First-principles data

Ca5YTe6 [No. 12]
functional: r²SCAN+rVV10
CIE 1976 lightness: 51
a* value: 0.00
b*: -9
C*ab: 9

SrMoMnP2 [No. 119]
functional: r²SCAN
CIE 1976 lightness: 71
a* value: 1
b*: 3
C*ab: 3

YbMn2Si2 [I4/mmm]
functional: r²SCAN
CIE 1976 lightness: 78
a* value: -6
b*: 8
C*ab: 10

Fe2TaIn [Fm-3m]
functional: r²SCAN
CIE 1976 lightness: 74
a* value: 5
b*: -1
C*ab: 6